{"formula": "wurtzite gallium(III) nitride", "sg": "P6_3mc, no. 186", "case": "Mn(Ga), neutral charge state, spin magnetic moment 4 μB", "xc": "DFT (PBEsol)", "remark": "from a small supercell, whose images affect the defect strongly; sensitive to a small gap between the defect's levels", "harmonic manganese–nitrogen stretch constant for the 3 closest nitrogen atoms [eV/Å²]": 6.4, "bond-stretching force constant k between Mn and its 4th closest N atom [eV/Å²]": 5.1}